Computed values

tetragonal TaScGe (space group P4/nmm, No. 129)
functional: DFT-r2SCAN
formation energy: -0.67 eV per atom

monoclinic Sc$_{4}$GeTe$_{4}$ (space group C2/m, No. 12)
functional: r2SCAN0
formation energy: -1.43 eV per atom

delafossite CuAlO2 (space group R-3m)
functional: DFT-r2SCAN
formation energy: -2.30 eV per atom

rhombohedral ordered Bi$_{2}$Te$_{1.5}$Se$_{1.5}$ (space group R3m, No. 160)
functional: HSE06+D3
formation energy: -0.35 eV per atom

Mg2CdZn2S5 (space group I-4m2)
functional: DFT-r2SCAN
formation energy: -1.21 eV per atom

Fe6Al2C (space group P4/mmm)
functional: DFT-r2SCAN
formation energy: -0.08 eV per atom

orthorhombic Ga$_{5}$Co$_{3}$Ho$_{2}$ (space group Ibam, No. 72)
functional: DFT-r2SCAN
formation energy: -0.47 eV per atom

Ni5Ge3 (space group C2/c)
functional: DFT-PBEsol
formation energy: -0.37 eV per atom

tetragonal ordered MgSn$_{0.5}$Si$_{0.5}$N$_{2}$ (space group I$\bar{4}$, No. 82)
functional: DFT-r2SCAN
formation energy: -0.89 eV per atom

tetragonal Sn$_{2}$Pb$_{6}$Ba (space group P4/mmm, No. 123)
functional: DFT-r2SCAN
formation energy: -0.21 eV per atom

alpha-magnesium sulfate
functional: DFT-r2SCAN
formation energy: -2.12 eV per atom
experimental value: formation enthalpy -1284.9 kJ/mol, or -2.2195 eV/atom (298 K)

Y5SnTe4 (space group I4/m)
functional: r2SCAN+rVV10
formation energy: -1.48 eV per atom

tetragonal Fe$_{4}$ZrP$_{2}$ (space group P4$_{2}$/mnm, No. 136)
functional: DFT-r2SCAN
formation energy: -0.62 eV per atom

tetragonal HgCu$_{2}$SiS$_{4}$ (space group I$\bar{4}$2m, No. 121)
functional: r2SCAN+rVV10
formation energy: -0.50 eV per atom

orthorhombic AuSr$_{3}$ (space group Cmcm, No. 63)
functional: DFT-r2SCAN
formation energy: -0.44 eV per atom

monoclinic Sc$_{5}$Ge$_{2}$ (space group C2/c, No. 15)
functional: DFT-r2SCAN
formation energy: -0.64 eV per atom

cubic RhBiTe (space group P2$_{1}$3, No. 198)
functional: DFT-HSE06
formation energy: -0.57 eV per atom

Bi14WO24 (space group P1)
functional: r2SCANh
formation energy: -1.37 eV per atom

hexagonal Cu$_{4}$Zr$_{3}$Ge$_{2}$ (space group P$\bar{6}$2m, No. 189)
functional: DFT-r2SCAN
formation energy: -0.53 eV per atom

LaAu3Si2 (space group C2/m)
functional: DFT-r2SCAN
formation energy: -0.56 eV per atom

KCrO3F (space group P1)
functional: DFT-r2SCAN
formation energy: -2.19 eV per atom

Cu4Au3Al (space group P4/mmm)
functional: DFT-r2SCAN
formation energy: -0.12 eV per atom

Cu2MgSiS4 (space group I-42m)
functional: DFT-r2SCAN
formation energy: -0.85 eV per atom

trigonal In$_{2}$Bi$_{2}$S$_{5}$ (space group P$\bar{3}$m1, No. 164)
functional: r2SCAN+rVV10
formation energy: -0.48 eV per atom

tetragonal CdAg$_{2}$O$_{4}$ (space group I4$_{1}$/amd, No. 141)
functional: r2SCAN+U
formation energy: -0.43 eV per atom

NbPd6In (space group P4/mmm)
functional: DFT-r2SCAN
formation energy: -0.45 eV per atom

CsCl-type TlCa (space group Pm$\bar{3}$m, No. 221)
functional: r2SCAN+rVV10
formation energy: -0.54 eV per atom
experimental value: formation enthalpy -163.2 kJ/mol

Ca4Bi3 (space group I-43d)
functional: DFT-r2SCAN
formation energy: -1.02 eV per atom

zirconium nickel tin half-Heusler
functional: r2SCAN+rVV10
formation energy: -0.77 eV per atom

BaMn2As2 (space group I4/mmm)
functional: DFT-r2SCAN
formation energy: -0.99 eV per atom

NaLi2AsO4 (space group Pmn21)
functional: DFT-HSE06
formation energy: -1.93 eV per atom

rhombohedral ordered Sr$_{0.75}$Ca$_{0.25}$Si$_{2}$ (space group R32, No. 155)
functional: DFT-r2SCAN
formation energy: -0.41 eV per atom